Calculated properties

r²SCAN+rVV10 gives BaIn2Sb2 [No. 194] a bulk modulus B_0 of 40 GPa.

PBEsol predicts that LiRhSiO4 [No. 91] has a crystal density of 5.01 g/cc.